Crystal, Symmetry, Theory, Remark, Cs4HfZrI12–Cs4HfZrBr12 mixing energy (R-3m endmembers as reference) [meV atom⁻¹]
Cs4HfZrI7Br5, P1, DFT-r2SCAN, doubtful: it includes the strain energy of another functional's geometry, 5.869